DFT results

a photovoltaic cell's simulation (drift-diffusion from r2SCAN+rVV10 and HSE06, with an input set by hand) gives SbAs3Te6 (space group Cm, monoclinic) (light: sun, lifetime: 1, gap: HSE06, bands: semilocal, shift: 0.19) (remark: with an input set by hand) a solar cell efficiency of 4.65 %, a V_oc under sunlight of 0.19 V, a short-circuit current density J_sc normalized to solar irradiance of 490 mA/W and a fill factor under solar illumination of 50 %.
a photovoltaic cell's simulation (drift-diffusion, with HSE06's gap and AMSET on r2SCAN's bands) gives PtGeS (space group Pca21, orthorhombic) a solar cell efficiency of 8.8 %, a fill factor under solar illumination of 78 %, a short-circuit current density J_sc normalized to solar irradiance of 145 mA/W and a V_oc under sunlight of 0.77 V.
a photovoltaic cell's simulation (drift-diffusion, with HSE06's gap and AMSET on r2SCAN's bands) gives As2TeSe2 (space group C2/m, monoclinic) a solar cell efficiency of 7.72 %, a fill factor under solar illumination of 62 %, a short-circuit current density J_sc normalized to solar irradiance of 380 mA/W and a V_oc under sunlight of 0.33 V.
a photovoltaic cell's simulation (drift-diffusion, with G0W0's gap and AMSET on r2SCAN's bands) predicts that ullmannite-type IrSbSe (space group P213, cubic) (light: sun, lifetime: 1, gap: G0W0, bands: semilocal) has a solar cell efficiency of 11.2 %, a V_oc under sunlight of 0.92 V, a short-circuit current density J_sc normalized to solar irradiance of 151 mA/W and a fill factor under solar illumination of 81 %.
a photovoltaic cell's simulation (drift-diffusion, with HSE06's gap and AMSET on r2SCAN's bands) gives ScAsTe (space group Pnma, orthorhombic) (light: sun, lifetime: 10, gap: HSE06, bands: semilocal) a solar cell efficiency of 0.5 %, a V_oc under sunlight of 0.03 V, a short-circuit current density J_sc normalized to solar irradiance of 540 mA/W and a fill factor under solar illumination of 30 %.
a photovoltaic cell's simulation (drift-diffusion, with HSE06's gap and AMSET on r2SCAN's bands) predicts that SiSe (space group Cmc21) (light: sun, lifetime: 1, gap: HSE06, bands: semilocal) has a solar cell efficiency of 6.1 %, a V_oc under sunlight of 0.26 V, a short-circuit current density J_sc normalized to solar irradiance of 398 mA/W and a fill factor under solar illumination of 58 %.
a photovoltaic cell's simulation (drift-diffusion, with HSE06's gap and AMSET on r2SCAN's bands) gives SiTe (space group Cmc21, orthorhombic) (light: sun, lifetime: 1, gap: HSE06, bands: semilocal) a solar cell efficiency of 5.5 %, a V_oc under sunlight of 0.29 V, a short-circuit current density J_sc normalized to solar irradiance of 317 mA/W and a fill factor under solar illumination of 60 %.
a photovoltaic cell's simulation (drift-diffusion, with HSE06's gap and AMSET on r2SCAN+U's bands) gives Ti2SnO6 (space group P42/mnm, tetragonal) (light: sun, lifetime: 1, gap: HSE06, bands: semilocal) a solar cell efficiency of 0.106 %, a V_oc under sunlight of 2.15 V, a short-circuit current density J_sc normalized to solar irradiance of 1 mA/W and a fill factor under solar illumination of 60 %.